Calculated properties

crystal & symmetry & theory & remark & formation energy [eV/atom] & lab value \\
\hline
Ba$_{2}$PbMoO$_{6}$ & I4/m, tetragonal & optB88-vdW & doubtful: it includes the strain energy of another functional's geometry & -2.60 & - \\
HfNbSnS$_{6}$ & P$\bar{3}$1m, trigonal & SCAN+rVV10 & doubtful: it includes the strain energy of another functional's geometry & -1.11 & - \\
TaWMo$_{2}$Co$_{12}$ & P$\bar{6}$m2, hexagonal & r²SCAN & doubtful: it includes the strain energy of another functional's geometry & 0.05 & - \\
Sr$_{2}$CdPBi & P4/mmm, tetragonal & r²SCAN & - & -0.78 & - \\
Ti$_{3}$Se$_{4}$ & P6$_{3}$/m, hexagonal & PBEsol & - & -1.28 & - \\
Sc$_{7}$P$_{3}$ & P6$_{3}$mc, hexagonal & MS-PBEl & doubtful: it includes the strain energy of another functional's geometry & -0.97 & - \\
Mg$_{4}$Au$_{3}$In & P4/mmm, tetragonal & LDA & doubtful: it includes the strain energy of another functional's geometry & -0.49 & - \\
Cu$_{2}$ZnGaTe$_{4}$ & I$\bar{4}$, tetragonal & r²SCAN & - & -0.33 & - \\
Ti$_{3}$Fe$_{4}$Ga & P4/mmm, tetragonal & TM & - & -0.38 & - \\
HfAuNi$_{4}$ & F$\bar{4}$3m, cubic & RPA@PBEsol & doubtful: it includes the strain energy of another functional's geometry & -0.41 & - \\
Au$_{6}$SnBi & Pmm2, orthorhombic & PET-MAD-S 1.6 (machine-learned potential) & doubtful: it relaxed to a cell whose proportions differ from the given one's by over 8% & 0.03 & - \\
B2 USb & - & PBEsol & - & -0.06 & USb (Fm-3m): formation enthalpy = -138.5 kJ/mol (298.15 K, direct reaction calorimetry) \\
BiPO$_{4}$ & I4$_{1}$/a, tetragonal & PBEsol & - & -2.00 & BiPO4 (monoclinic, P21/c): formation enthalpy = -1173 kJ/mol \\
Ag2InSbSe4 & Cmme & MS-B86bl & doubtful: it includes the strain energy of another functional's geometry & -0.16 & - \\
CoNi$_{2}$In$_{3}$ & P$\bar{3}$m1, trigonal & rVV10 & - & 0.04 & - \\
IrAuS4 & P2/m & r²SCAN & - & -0.35 & - \\
Co$_{4}$Pt$_{5}$Cd & P4/mmm, tetragonal & HSE06 & doubtful: it includes the strain energy of another functional's geometry & -0.41 & - \\
Mn$_{2}$SbN & P$\bar{6}$m2, hexagonal & SevenNet-0 (machine-learned potential) & not the ground state & 0.12 & - \\
CuGa2AlO5 & P3m1 & LDA & doubtful: it includes the strain energy of another functional's geometry & -2.08 & - \\
Cu4UO5 & I4/m & LDA & doubtful: it includes the strain energy of another functional's geometry & -1.48 & - \\
CrMnPd6 & P4/mmm & TPSS & doubtful: it includes the strain energy of another functional's geometry & -0.14 & - \\
Fe$_{4}$CoGa$_{2}$ & R$\bar{3}$m, rhombohedral & r²SCAN & doubtful: it includes the strain energy of another functional's geometry & -0.07 & - \\
B$_{5}$N$_{2}$PAs$_{2}$ & R3m, rhombohedral & PBEsol & - & -0.06 & - \\
KBiHf2O6 & Amm2 & r2SCAN+rVV10 & doubtful: it includes the strain energy of another functional's geometry & -3.04 & - \\